Simulation summary

compound & symmetry & system & functional & result \\
\hline
phosphorus tribromide & P6$_3$ & under biaxial strain of +1% in the (0001) plane, other dimensions fixed & rev-vdW-DF2 & E(ε) − E(0) -0.016 meV/atom; average in-plane stress (tensile positive) 0.176 GPa \\
SrPbTi2O6 & Fm-3m & +1.5% uniaxial strain along [111] & PET-OMAD-S (machine-learned potential) & E(ε) − E(0) 2.152 meV/atom; uniaxial stress (+ tensile, − compressive) 3.800 GPa \\
Mo3Ru5 & Pmm2 & +3% biaxial strain in the (001) plane, other dimensions held & PET-OMat-S (machine-learned potential) & E(ε) − E(0) 46.82 meV/atom; average in-plane stress (tensile positive) 16.19 GPa \\
wurtzite aluminum arsenide & P6$_3$mc & biaxial ε$_∥$ = +1%, (0001) plane & DFT-PBE & E(ε) − E(0) 2.111 meV/atom; average in-plane stress (tensile positive) 1.475 GPa \\